Q: What does optB88-vdW//rev-vdW-DF2 give for RuO(C6H6)(ads) → RuO(ads) + C6H6(ads) on Ru(0001) (remark: this method puts whole depositions too far uphill)?
A: The reaction energy (each species adsorbed separately) is -0.40 eV.

Task: estimate the r2SCAN+rVV10//rev-vdW-DF2 result for BHCl2* dissociation to BHCl* + Cl* at the (110) surface of molybdenum (remark: not checked against measurements).
Answer: reaction energy (each species adsorbed separately) -1.06 eV